| Compound | Symmetry | Method | B$_0$ [GPa] |
|---|---|---|---|
| Hf$_4$GaSi | I422, no. 97 | DFT-PBEsol | 137 |